Task: estimate the HSE06 result for BaYb2NiO5 (space group No. 71).
Answer: max. atomic spin moment ms 1.629 μB

Task: estimate the PBEsol result for the neutral titanium vacancy in TiBiAl2O6 (space group No. 146) (40-atom cell, from the pure elements).
Answer: defect formation energy 1.62 eV

Task: estimate the r²SCAN result for the (100) YMn2PN surface (space group No. 63) (7.1 Å film).
Answer: net spin moment 1.27 μ_B/atom

Q: What does r²SCAN+rVV10 give for the (101) YNi2Zn4 surface (space group No. 139) (11.7 Å film)?
A: The vacuum work function is 4.73 eV.

Q: What does HSE12s give for a film with its surfaces parallel to the (100) planes of Ba2CdB2O6 (about 8 Å thick, with Pb for the outermost Ba)?
A: The ionization potential is 6.44 eV.

Q: What does HSE06 give for a neutral B interstitial in Ta5Al3 (space group Fmmm) (32-atom cell)?
A: The DOS near EF (about ±0.4 eV) is 0.372 states/eV per atom.

Task: estimate the PBEsol+D3 result for Pb substituting for Ga (next to 4 As) in GaAlAsSb (space group R3m) (1 in 8) (remark: doubtful: it includes the strain energy of another functional's geometry).
Answer: substitution energy E_sub 1.21 eV

Q: What does HISS give for the (11-20) RbBiF6 surface (space group No. 148) (11.7 Å film)?
A: The calculated energy band gap is 6.30 eV.

Task: estimate the GAM result for sulfur-site arsenic (site 4 of 4) in AgS2 (space group No. 9) (1 in 24) (remark: doubtful: it includes the strain energy of another functional's geometry).
Answer: substitution energy E_sub 1.30 eV

Task: estimate the r²SCAN result for SnSi8C (space group No. 8).
Answer: E_form 0.20 eV atom⁻¹

Q: What does HSE06 give for the (100) surface of Ti3Ru4Al (space group I4/mmm) (4.3 Å film)?
A: The vacuum work function is 4.50 eV.

Q: What does HSEsol give for the (001) CaCoF4 surface (space group No. 88) (10.9 Å film)?
A: The net spin moment is 0.50 μ_B/atom.

Q: What does HSE06 give for the (0001) Sr3CoC3N3 surface (space group No. 176) (8.0 Å film)?
A: The average nearest-neighbour interatomic distance is 1.686 Å, the film thickness (nucleus to nucleus) is 5.515 Å and the shortest interatomic distance is 1.233 Å.

Task: estimate the HISS result for Ca3Mg2Al (space group No. 65).
Answer: DOS near EF (about ±0.4 eV) 0.579 states/eV per atom

Task: estimate the LDA+U result for the (100) Ti4CO5 surface (space group No. 12) (12.2 Å film).
Answer: vacuum work function 3.50 eV

Q: What does PBEsol give for the (11-20) ordered In0.5Al0.5Se surface (space group No. 160) (9.3 Å film)?
A: The surface energy is 0.35 J/m².